Simulation summary

Calculations on inverse perovskite La3SnN with DFT-PBEsol yield a resistivity anisotropy ρ_max/ρ_min of 1.00, a phonon contribution to the resistivity at T = 300 K along the best-conducting axis of 39.81 μΩ-cm, an electrical resistivity of a square nanowire 8 nm wide at 300 K of 52.0 μΩ-cm, a Drude transport lifetime τ_tr at T = 300 K of 7.3 fs, a PBEsol plasma energy of 4.11 eV and a ρ_ph(77 K) from Ziman's resistivity formula of 7.56 μΩ-cm.